compound	space group	method	heat of formation [eV atom⁻¹]
Bi3Ga5PSb	R3m, #160	N12	0.01